DFT results

InSnAsSe (space group P3m1); r2SCAN+rVV10 and r2SCAN (remark: signs depend on the cell's orientation); piezoelectric stress coefficient e$_{15}$: 0.00 C m⁻²; piezoelectric stress coefficient e$_{22}$: 0.05 C m⁻²; piezoelectric stress coefficient e$_{31}$: 0.17 C m⁻²; piezoelectric stress coefficient e$_{33}$: -0.09 C m⁻²
BaZnB$_{2}$O$_{5}$ (space group C2); r2SCAN meta-GGA (remark: signs depend on the cell's orientation); piezoelectric stress coefficient e$_{34}$: 0.12 C m⁻²; piezoelectric stress coefficient e$_{36}$: -0.18 C m⁻²
Al5P3Se3 (space group Pmm2); r2SCAN meta-GGA (remark: signs depend on the cell's orientation); piezoelectric stress coefficient e$_{15}$: 0.08 C m⁻²; piezoelectric stress coefficient e$_{24}$: 0.20 C m⁻²; piezoelectric stress coefficient e$_{31}$: 0.03 C m⁻²; piezoelectric stress coefficient e$_{32}$: 0.11 C m⁻²; piezoelectric stress coefficient e$_{33}$: 0.01 C m⁻²
Zn$_{4}$MnTe$_{5}$ (space group Cm); r2SCAN+rVV10 and PBEsol+U (remark: signs depend on the cell's orientation); piezoelectric stress coefficient e$_{31}$: -0.02 C m⁻²; piezoelectric stress coefficient e$_{32}$: 0.06 C m⁻²; piezoelectric stress coefficient e$_{33}$: -0.02 C m⁻²; piezoelectric stress coefficient e$_{35}$: 0.02 C m⁻²
Bi$_{4}$MgO$_{8}$ (space group P1); r2SCAN meta-GGA (remark: signs depend on the cell's orientation); piezoelectric stress coefficient e$_{31}$: 0.09 C m⁻²; piezoelectric stress coefficient e$_{32}$: 0.63 C m⁻²; piezoelectric stress coefficient e$_{33}$: 1.09 C m⁻²; piezoelectric stress coefficient e$_{34}$: 0.56 C m⁻²; piezoelectric stress coefficient e$_{35}$: -0.63 C m⁻²; piezoelectric stress coefficient e$_{36}$: -0.56 C m⁻²
InGa$_{3}$N$_{4}$ (space group P3m1); r2SCAN meta-GGA (remark: signs depend on the cell's orientation); piezoelectric stress coefficient e$_{15}$: -0.39 C m⁻²; piezoelectric stress coefficient e$_{22}$: 0.24 C m⁻²; piezoelectric stress coefficient e$_{31}$: -0.38 C m⁻²; piezoelectric stress coefficient e$_{33}$: 0.74 C m⁻²
cubic zirconium oxysulfide; r2SCAN meta-GGA (remark: signs depend on the cell's orientation); piezoelectric stress coefficient e$_{14}$: -0.57 C m⁻²
Ga$_{2}$Te$_{2}$Se (space group Cc); r2SCAN+rVV10 and r2SCAN (remark: signs depend on the cell's orientation); piezoelectric stress coefficient e$_{31}$: 0.02 C m⁻²; piezoelectric stress coefficient e$_{32}$: -0.04 C m⁻²; piezoelectric stress coefficient e$_{33}$: 0.25 C m⁻²; piezoelectric stress coefficient e$_{35}$: -0.02 C m⁻²